Calculated properties

[HSE06] La2Y3LiS8 (P1) (remark: doubtful: the cell and its end members may not have kept one structure): mixing energy relative to La5LiS8 and Y5LiS8 in the I-4 structure = 14.61 meV atom⁻¹
[r2SCAN+rVV10] Bi1 Cl6 Mg1 Rb1 (P312): theoretical lowest direct band-gap energy E_dir = 4.518 eV
[SOGGA11] Ca4 N1 P1 Te1 (Cmcm) (remark: doubtful: it includes the strain energy of another functional's geometry): ΔHf = -1.19 eV/atom
[v2-sregTM] Co1 Mo1 (Pmma): DOS within ~0.2 eV of EF = 0.897 states/eV per atom, average band velocity magnitude at EF = 3.922 10⁵ m/s